formula	symmetry	theory	DOS within ~0.2 eV of E$_{F}$ [states/eV per atom]	average Fermi velocity [10⁵ m/s]
orthorhombic CuW$_{3}$	Immm, #71	PBEsol	0.689	4.022